| crystal | space group | theory | result |
|---|---|---|---|
| K4(O2)Br3 | C2/c | r2SCAN+rVV10 | O local moment 0.32 μB |
| NiPt3 | #123 | DFT (r2SCAN) | Ni local moment 1.10 μB |
| TiVMoGa | #216 | DFT (r2SCAN) | Ti local moment -0.54 μB; V local moment 1.17 μB; Mo local moment -0.31 μB |
| LiAmCl4 | I41/a | DFT (r2SCAN) | Am local moment 5.82 μB |
| Na6CuF8 | #139 | r2SCAN+U | Cu local moment 0.81 μB |
| Ba2Ag2US5 | #12 | r2SCAN+rVV10 | U local moment 1.93 μB |
| LaCo2Ge | #194 | DFT (r2SCAN) | La local moment -0.12 μB; Co local moment 1.64 μB |
| FePt5 | #38 | DFT (r2SCAN) | Fe local moment 3.49 μB |
| Mn2Pd6B | #225 | DFT (r2SCAN) | Mn local moment 4.36 μB; Pd local moment 0.11 μB |
| YVFe4 | #216 | DFT (r2SCAN) | Y local moment -0.35 μB; V local moment -2.70 μB; Fe local moment 2.61 μB |
| Sc4CoAs | #62 | DFT (r2SCAN) | Co local moment 0.44 μB |
| Ba4SrPu3O12 | Im-3m | DFT (r2SCAN) | Pu local moment 2.91 μB |
| Cs3MoCl6 | P-31c | r2SCAN+U+rVV10 | Mo local moment 2.18 μB |
| KNaPa2S5 | #140 | DFT (r2SCAN) | Pa local moment 0.80 μB |
| SnMoF6 | #12 | r2SCAN+U | Mo local moment 1.11 μB |
| VCo2Ni | #123 | DFT (r2SCAN) | V local moment -1.05 μB; Co local moment 1.12 μB; Ni local moment 0.08 μB |